DFT results

Q: What does DD-PBE0 on HSE06 geometries give for interstitial platinum (Pt$_\text{i}$) in zinc-blende gallium monoarsenide (charge +1, spin 1/2, about C1 symmetry, nucleus: Ga with 4 As at 2.44 to 2.46 Å, 2.44 Å from the atom with the most spin) (remark: the isotropic part lacks core polarization)?
A: The ⁶⁹Ga isotropic hyperfine coupling is -35.1 MHz and the dipolar hyperfine coupling T(⁶⁹Ga) (A∥ = A$_{iso}$ + 2T) is -1.22 MHz.